Calculated properties

formula & symmetry & system & theory & remark & result \\
\hline
BaSb3 & No. 12 & Bi on the Sb site (Bi_{Sb}) (3-fold site), site fraction 1/24 & N12 & - & density of states within about 0.4 eV of the Fermi level 0.244 states/eV per atom \\
TaW7 & No. 115 & Zr on the Ta site (Zr_{Ta}), site fraction 1/4 & HSE06 & - & density of states within about 0.4 eV of the Fermi level 0.437 states/eV per atom \\
Ti3Ni2Au3 & No. 189 & Hf on the Ti site (Hf_{Ti}), site fraction 1/9 & r2SCAN & doubtful: the average over energy may be far from the value at the Fermi level itself, and can even change the other way & density of states within about 0.4 eV of the Fermi level 0.736 states/eV per atom \\
Ta2Ru3Co3 & P4mm & neutral Ru vacancy (next to 4 Co, 4 Ru and 4 Ta), 32-atom cell & MVS & - & density of states within about 0.4 eV of the Fermi level 1.152 states/eV per atom \\
Ta2NbWCo8 & No. 156 & - & r2SCAN & - & density of states within about 0.4 eV of the Fermi level 1.137 states/eV per atom; spin polarisation near the Fermi level -22.56 %; largest spin moment on one atom 1.801 μB \\
PtSn4 & No. 68 & - & BLYP & doubtful & density of states within about 0.4 eV of the Fermi level 0.407 states/eV per atom \\
L12 Ni3Fe & - & Ca on the Fe site (Ca_{Fe}), site fraction 1/8 & PBEsol & - & density of states within about 0.4 eV of the Fermi level 0.812 states/eV per atom; spin polarisation near the Fermi level -51.23 %; net spin moment of the cell 33.77 μB; largest spin moment on one atom 2.871 μB \\
ordered Ta0.25Nb0.75W2 & No. 8 & - & r2SCAN & - & density of states within about 0.4 eV of the Fermi level 0.450 states/eV per atom; shear modulus (Hill average) 121.5 GPa; Young's modulus (Hill average) 317.0 GPa; energy of mixing from TaW2 and NbW2 in the Cmcm structure 0.297 meV/atom; Poisson's ratio (Hill average) 0.304; longitudinal speed of sound in a polycrystal 5.168 km/s \\